Simulation summary

r²SCAN run on rhombohedral Ga2 Ni1 Sc4 Zn1 (R-3m, #166) finished: N_3d(EF) of Sc in states/(eV·Sc atom) = 0.61, N_3d(EF) of Ni in states/(eV·Ni atom) = 0.52, N_3d(EF) of Zn in states/(eV·Zn atom) = 0.010, N_4s(EF) of Ga in states/(eV·Ga atom) = 0.012, N_4p(EF) of Ga in states/(eV·Ga atom) = 0.17
r²SCAN run on trigonal Co1 P8 W1 (P-31c, #163) finished: interband contribution to ε2 at 0.5 eV = 8.2, interband contribution to ε2 at 0.75 eV = 13, interband contribution to ε2 at 1 eV = 13, interband contribution to ε2 at 1.25 eV = 14, interband contribution to ε2 at 1.5 eV = 13, interband contribution to ε2 at 2 eV = 20
r2SCAN+rVV10 run on monoclinic Ir1 La4 S1 Se2 (P2/m, #10) finished: reflectance at 450 nm = 32 %, reflectance at 550 nm = 24 %, reflectance at 633 nm = 20 %, reflectance at 650 nm = 22 %
r²SCAN run on orthorhombic ordered Ba0.5Ca0.5Ga (Pnma, #62) finished: free-carrier plasma energy without interband screening = 1.27 eV, smallest eigenvalue of the unscreened plasma frequency tensor = 1.08 eV, lowest-energy plasmon = 10.56 eV, fraction of incident sunlight absorbed by an opaque specimen = 51 %, T_vis of a 10 nm film = 27 %, hyperbolic bandwidth = 0.00 eV
r²SCAN run on orthorhombic La2 Pd1 Pt1 Si4 (Amm2, #38) finished: cell volume per atom = 20 Å^3/atom
r²SCAN run on orthorhombic Ir3 Ti1 Zr2 (Immm, #71), Mössbauer hyperfine parameters of 193Ir finished: average Mössbauer isomer shift (IS) referenced to iridium metal = 1.56 mm/s
r²SCAN run on Tl2CrHf2S6 (C2/m) finished: effective mass of electrons = 1.20 m0
r²SCAN run on hexagonal Ca1 Ga2 La1 Pd4 (P-6m2, #187) finished: cell volume per atom = 20 Å^3/atom
r2SCAN+U run on tetragonal Bi1 Mg30 Mn1 O32 (P4/mmm, #123) finished: zz component of the Bi electric-field-gradient tensor in its principal axis system = -164 ×10²¹ V/m², electric field gradient asymmetry η at the bismuth nucleus = 0.00, size of the Bi NMR quadrupolar coupling CQ = 1673 MHz, Bi NQR frequency ν_NQR (highest line) = 279 MHz, zz component of the Mn electric-field-gradient tensor in its principal axis system = 2.10 ×10²¹ V/m², electric field gradient asymmetry η at the manganese nucleus = 0.00
r2SCAN+rVV10 run on monoclinic Ag1 Cl6 Rb1 Sc1 (C2, #5) finished: effective electron mass at 2° to the [101] direction = 4.7 m0, electron effective mass along b = 6.2 m0, [10−1]-direction electron mass = 15 m0
r²SCAN run on cubic Al2 B12 H12 (Fm-3, #202) finished: avg. Bader vol. (Al) = 25.9 Å3, avg. Bader vol. (B) = 6.6 Å3, avg. Bader vol. (H) = 10.6 Å3
r²SCAN run on LaAuCd2 (Cmcm) finished: ρλ along the worst axis = 23.4 ×10⁻¹⁶ Ω m²
r²SCAN run on BaScZn2 (P4/mmm) finished: N_5d(EF) of Ba in states/(eV·Ba atom) = 0.58, N_3d(EF) of Sc in states/(eV·Sc atom) = 1.02, N_3d(EF) of Zn in states/(eV·Zn atom) = 0.010
r²SCAN run on monoclinic Au1 In1 Sr2 (P2_1/m, #11) finished: reflection dip wavelength λ_dip = 410 nm, dip reflectivity R_dip = 29 %
r²SCAN run on trigonal Ga1 La1 Ni1 Pd1 (P-3m1, #164) finished: L* (CIELAB colour) = 75, a* = 0.00, CIE 1976 b* coordinate = 4, CIELAB chroma C* = 4
r2SCAN+rVV10 run on monoclinic Mg1 Se6 Tl2 U2 (C2/m, #12) finished: enthalpy of formation = -1.2 eV/atom